substrate-free HfO₂ film 6 cation layers thick, cut parallel to the (010) plane of the antipolar Pbca crystal, clean slab, indexed to a 10.0 × 5.2 × 5.0 Å bulk cell by r2SCAN+rVV10 (remark: not checked against measurements; it may have no barrier to the lower form; only metastable) -> γ_surf (mean of both faces) 2.23 J/m^2, relative energy ΔE referenced to monoclinic P21/c bulk 606.9 meV per cation, relative energy (vs. this slab's lowest-energy structure found) 19 meV per cation, unsigned vacuum potential jump ΔV_vac between opposite faces 0.00 eV